Computed values

We ran HSE on MnAgZnIn [P4mm] (remark: doubtful: it relaxed to a cell whose proportions differ from the given one's by over 8%) and found that its cell volume per atom is 17.9 Å³ per atom.

We ran revTPSS on Ca2PdPt [Fm-3m] and found that its density of states N(E) averaged over approximately E_F ± 0.2 eV is 0.260 states/eV per atom.

We ran r²SCAN on LaCo2Ge2 [I4/mmm] and found that its intrinsic resistivity at 300 K is 20.0 μΩ-cm.

We ran r²SCAN on Rb2ScCl5 [P4/mmm] (remark: without LO-TO splitting) and found that its highest optical phonon frequency at Γ is 317 cm-1.

We ran GGA-PBEsol on WMo2 [Fmmm] and found that its density of states N(E) averaged over approximately E_F ± 0.2 eV is 0.590 states/eV per atom, its mean Fermi velocity ⟨v_F⟩ is 7.264 10⁵ m/s, its Voigt–Reuss–Hill shear modulus is 137.7 GPa, its Young's modulus (Voigt–Reuss–Hill average) is 357.3 GPa, its Poisson's ratio (Voigt–Reuss–Hill average) is 0.298 and its polycrystalline longitudinal sound velocity is 5.968 km/s.

When LaLuScAu3 [I4/mmm] is calculated with r²SCAN, the E_form is -0.87 eV/atom.

When PdCu6Ge [P-6m2] is calculated with MACE-MPA-0 (machine-learned potential), the E_form is -0.05 eV/atom.

When RhAg [Pm-3m] is calculated with optB88-vdW, the density of states N(E) averaged over approximately E_F ± 0.2 eV is 1.157 states/eV per atom, the mean Fermi velocity ⟨v_F⟩ is 3.426 10⁵ m/s, the spin polarization around the Fermi energy is -65.35 % and the largest single-site spin moment (m_max) is 1.011 Bohr magnetons.

We ran GGA-PBEsol on ordered Mg0.25Hg0.75Se0.25Te0.75 [R3m] and found that its bulk modulus B is 42 GPa.

We ran r²SCAN on ordered Al0.5Ga0.5Sb0.25As0.75 [Pmm2] (-0.75% biaxial strain in the (001) plane) and found that its calculated energy gap is 0.84 eV.

We ran GGA-PBEsol on Au2ZnSiS4 [I-4] and found that its lowest zone-centre optic mode frequency (negative when imaginary) is -25.77 cm-1.

When MgTe [F-43m] (+1% uniaxial strain along [001]) is calculated with r²SCAN, the lowest zone-centre optic mode frequency (negative when imaginary) is 236.6 cm-1, the mean clamped-ion dielectric constant is 4.957, the n_∞ (orientational average) is 2.226 and the n_e − n_o is 0.005.

We ran PBEsol+DMFT on Cu2SbAsS8 [C2] and found that its maximum long-time d-shell magnetic moment in the paramagnetic phase is 0.000 Bohr magnetons and its largest equal-time local magnetic moment of any d shell is 0.591 Bohr magnetons.

When HgPb2Cl4 [C2/m] is calculated with HSE, the E_form is -1.01 eV/atom.

When Mg2BeHgZn2S6 [C2] is calculated with r²SCAN, the calculated energy gap is 2.46 eV.

We ran r²SCAN on Tl2Ga2AlAs5 [R3m] and found that its lowest zone-centre optic mode frequency (negative when imaginary) is 25.96 cm-1.

We ran GGA-PBEsol on YNiB2 [Amm2] (+1.5% uniaxial strain along [100]) (remark: without LO-TO splitting) and found that its highest optical phonon frequency at Γ is 1009 cm-1.

When H2HgF4 [C2/m] (at 3 GPa) is calculated with GW (G₀W₀@HSE06), the calculated energy gap is 6.09 eV.

When Ca4AsTe2Cl [I4/mmm] is calculated with r²SCAN, the cell volume per atom is 29.9 Å³ per atom.

When YCoIn2 [Cmcm] is calculated with GGA-PBEsol, the lowest zone-centre optic mode frequency (negative when imaginary) is 86.36 cm-1.

We ran MACE-MPA-0 (machine-learned potential) on RhNi2Co3 [P4/mmm] and found that its bulk modulus B is 215 GPa.

When B3PAsSb [P3m1] is calculated with GGA-PBEsol, the reciprocal of the direction-averaged inverse hole effective mass is 0.266 m0, the Voigt–Reuss–Hill shear modulus is 115.6 GPa, the Young's modulus (Voigt–Reuss–Hill average) is 268.6 GPa, the c11 is 294.1 GPa and the c12 is 54.49 GPa.

When NaIrS2 [R3m] is calculated with MVS, the reciprocal of the direction-averaged inverse hole effective mass is 1.183 m0.

We ran BEEF-vdW on BaTaN3 [Cmcm] and found that its calculated energy gap is 0.36 eV.

We ran r2SCAN+D3(BJ) on Sb2S3 [P2_1/c] (-0.8% biaxial strain in the (010) plane) and found that its lowest zone-centre optic mode frequency (negative when imaginary) is 28.72 cm-1.

We ran GGA-PBEsol on YZn4Ag [F-43m] and found that its density of states N(E) averaged over approximately E_F ± 0.2 eV is 0.531 states/eV per atom, its direction-averaged Drude plasma frequency is 5.274 eV and its direction-averaged ρλ is 10.96 10⁻¹⁶ Ω m².

When NiPt2 [I4/mmm] is calculated with r²SCAN, the density of states N(E) averaged over approximately E_F ± 0.2 eV is 0.781 states/eV per atom, the mean Fermi velocity ⟨v_F⟩ is 5.228 10⁵ m/s, the spin polarization around the Fermi energy is -51.84 % and the largest single-site spin moment (m_max) is 1.074 Bohr magnetons.

We ran HSE on BaIrSiO6 [P312] (+2% uniaxial strain along [11-20], other dimensions held) (remark: doubtful) and found that its calculated energy gap is 0.95 eV.

We ran HSE on ordered Cd0.5Zn0.5Al2O4 [R3m] and found that its calculated energy gap is 4.26 eV.

We ran GGA-PBEsol on Ti2MoPd [Fm-3m] and found that its cell volume per atom is 15.0 Å³ per atom.

We ran HSE on V3S2 [I4/mmm] (remark: doubtful: it includes the strain energy of another functional's geometry) and found that its E_form is -0.83 eV/atom.

We ran HISS+SOC on CaBiSe3 [C2/m] and found that its calculated lowest direct bandgap is 1.338 eV.